r2SCAN+rVV10 predicts that the reaction O-AlMeCl* + N2H4 → O-AlCl(NHNH2)* + CH4 (co-reactant's ligand exchange; following O-H* + AlMe2Cl → O-AlMeCl* + CH4; the grafted Al is bonded to one O and one OH of the surface) on (101) surface of α-cristobalite SiO2 with 4.9 Q³ silanols per nm² (periodic cell with a 1.63 nm² cross section) has a vacuum-referenced highest occupied level of the reacted slab once any volatile product has desorbed of -6.27 eV, an energy of the slab's lowest unoccupied state relative to the vacuum level after reaction and removal of any gas-phase product of -1.80 eV and a difference in surface-normal dipole per cell, reacted surface without any gaseous product minus the step's starting surface (positive towards the vacuum) of 0.14 e Å.
r2SCAN+rVV10 predicts that the etch step (*Ge)2(*GeH)Ge• + SF4(g) → (*Ge)2(*GeH)GeF + SF3(g) (the dangling bond taking F from SF4) on Ge(100)-(2×1), with one H on each dimer atom (1.28 nm² cell) (remark: its k-points omit Γ, so the gap may be too wide) has a HOMO level of the slab before the etch step (E_vac = 0) of -4.93 eV and a slab LUMO energy vs. vacuum before the reaction step of -4.18 eV.